Simulation summary

When a neutral missing Pt atom (v_Pt) in Re-Pt compound RePt [R-3m, #166] is calculated with r2SCAN with the RPA's correction, the energy of a vacancy of Pt with the RPA's correction is 2.26 eV.